Within r2SCAN+rVV10, MoTeSe (P-6m2) is found to have an energy of formation of -0.50 eV/atom.
Within r2SCAN, Li2BeSiS4 (I-4) is found to have a density of 2.09 g/cm³ and an energy above competing phases of -12 meV/atom.